According to r2SCAN ΔSCF, Ir on Al's site in wurtzite AlN (P63mc) (charge +2, atom: Al with 4 N at 1.86 to 1.95 Å, 3.0 Å from the defect) (remark: such values missed their lab check, which had only other elements) has an EB(Al 2p) − EB(Al 2p, perfect crystal) of 1.04 eV, an Al 2p initial-state CLS vs. defect-free bulk of 1.09 eV and a screening contribution to the Al 2p binding-energy shift with respect to the pristine crystal of -0.05 eV.
According to r2SCAN ΔSCF, Li replacing Al (LiAl) in alpha-Al2O3 (R-3c, #167) (charge -2, atom: Al with 6 O at 1.88 to 1.94 Å, 2.7 Å from the defect) (remark: such values missed their lab check, which had only other elements) has an EB(Al 2p) − EB(Al 2p, perfect crystal) of -1.22 eV, an Al 2p initial-state CLS vs. defect-free bulk of -1.23 eV and a screening contribution to the Al 2p binding-energy shift with respect to the pristine crystal of 0.01 eV.